DFT results

[PBEsol] ScMn5 in F-43m (remark: not the ground state): C44 = 60.93 GPa, maximum atom-resolved spin moment = 2.803 Bohr magnetons, ν_VRH = 0.378, isotropic aggregate V_P = 5.995 km s⁻¹, v_t (polycrystal) = 2.653 km s⁻¹, Debye temperature from elastic wave velocities = 386.6 K
[HSE06] sodalite-type Mg4P6N12S: calculated minimum direct band gap = 6.452 eV
[PBEsol+SOC] HfPd5 in Cmmm: DOS within ~0.2 eV of E_F = 0.443 states/eV per atom
[PBEsol+SOC] Cs4ZnSb2 in R-3m: electron band mass = 0.26 m_0
[r²SCAN] RuGe2 in C2/m, under 10 GPa pressure: volume = 14.7 Å3/atom
[LDA] CsVS2 in C2/c, at the lattice parameters of CsVSe2: DOS within ~0.2 eV of E_F = 0.687 states/eV per atom, spin polarisation in the vicinity of the Fermi level = -65.59 %, maximum atom-resolved spin moment = 0.676 Bohr magnetons
[r²SCAN] 2H-BaNiO3 in P63/mmc, under biaxial strain of +1.5% in the (10-10) plane, other dimensions fixed: strain energy per atom = 4.596 meV per atom, average of the two in-plane principal stresses (tension taken as positive) = 3.600 GPa
[PBEsol] TlYTe2 in R3m, at the lattice parameters of TlBiTe2 (remark: without LO-TO splitting): highest-frequency Γ mode without LO–TO splitting = 165 cm^-1
[AM05] LiCd2AlO4 in I-42m, at the lattice parameters of LiZn2AlO4: calculated bandgap = 1.55 eV
[r²SCAN+D3(BJ)-ATM] KYS2 in R-3m, ε_biax = +2% in the (11-20) plane: softest optical mode frequency at q = 0 (negative if unstable) = 98.26 cm^-1, direction-averaged optical dielectric constant = 4.389, zero-frequency electronic refractive index (directional average) = 2.095
[TASK] CoCr2SnO6 in R3 (remark: doubtful): hole effective mass (harmonic mean over directions) = 8.642 m_0
[HISS+SOC] PtRh2 in P-3m1: calculated bandgap = 0.00 eV
[PBEsol] GeSnSSe in Cm: mean radius of the first coordination shell around the germanium site = 2.658 Å
[r²SCAN+D3(BJ)] KCaP in P4/nmm (remark: doubtful: it includes the strain energy of another functional's geometry): ΔE_f = -0.97 eV/atom
[r²SCAN] GaGe2Bi in I-42d: volume = 27.5 Å3/atom
[WC] ZnTe in P6422, +0.75% uniaxial strain along [0001]: strain energy per atom = 0.293 meV per atom, axial stress under uniaxial loading (tensile positive) = 0.513 GPa